Calculated properties

Q: What does rev-vdW-DF2 give for the reaction HCHO* → CH2* + O* on Rh(111) precovered with 1.3 hfac per nm² (1.57 nm² cell, hfac: hexafluoroacetylacetonate) (remark: this method missed its lab check on clean surfaces' barriers)?
A: The barrier height from the adsorbed reactant to the transition state is 1.10 eV and the reverse barrier height, Eb,rev, from products at infinite separation on the surface is 1.32 eV.

Q: What does r2SCAN+rVV10//rev-vdW-DF2 give for the reaction MoCp(CO)2(NO)* → MoCp(CO)(NO)* + CO* on Mo(111) (remark: the same calculation in rev-vdW-DF2 missed its lab check; an adsorbate's ring lies on the surface, and has nearly left its metal; it probably has a faster way to split)?
A: The barrier height from the adsorbed reactant to the transition state is 0.14 eV.